tetragonal AlTi8 [I4/mmm, no. 139] / GGA-PBEsol / ΔHf -0.09 eV atom⁻¹
tetragonal Hf4ScZn5 [P4/mmm, no. 123] / r²SCAN / ΔHf -0.27 eV atom⁻¹
tetragonal Ba5Ca [P4/mmm, no. 123] / HSE (remark: doubtful: it includes the strain energy of another functional's geometry) / ΔHf 0.01 eV atom⁻¹
Pt4NiCo5 [Cmmm] / r2SCAN+rVV10 / ΔHf -0.12 eV atom⁻¹
Ta2WS5Se [Cm] / HSE06+D3(BJ) (remark: doubtful: it includes the strain energy of another functional's geometry) / ΔHf -1.10 eV atom⁻¹
orthorhombic F5K2Ti [Immm, no. 71] / HSE / ΔHf -3.34 eV atom⁻¹
triclinic F4H2SrTe [P-1, no. 2] / r²SCAN / ΔHf -1.77 eV atom⁻¹
LaCoNiGa5 [Imm2] / r²SCAN / ΔHf -0.50 eV atom⁻¹